Computed values

compound	space group	system	functional	remark	separation between the platinum atom and each of its 3 nearest silicon atoms [angstrom]	Pt–Si stretching force constant for the 3 nearest Si neighbors [eV/Å²]	distance between Pt and its 4th closest Si neighbour [angstrom]	Pt–Si stretching force constant for the 4th nearest Si atom [eV/Å²]
3C-SiC	F-43m	Pt on C's site, neutral	PBEsol	from a small supercell, whose images affect the defect strongly	2.26	13.3	2.29	12.7